With GGA-PBEsol, we obtain for GdYGe2 (space group Amm2) a longest distance from Gd to its first shell of neighbours of 3.197 Å.